Q: What does GLLB-SC give for BaTe (barium telluride) (Fm-3m) (at the lattice parameters of BaSe)?
A: The calculated band gap is 2.41 eV.

Q: What does HSE06 give for Se3MoO12 (P4)?
A: The calculated band gap is 1.02 eV.

Task: estimate the PW91 result for Zr2Fe3Ge (P63/mmc) (+3% uniaxial strain along [0001]).
Answer: calculated band gap 0.00 eV

Task: estimate the rev-vdW-DF2 result for Pb3P2As4Cl4 (P3m1).
Answer: lattice constant a 6.407 Å, lattice constant c 9.771 Å, density 5.379 g/cm³ and mean distance to the nearest neighbour 2.408 Å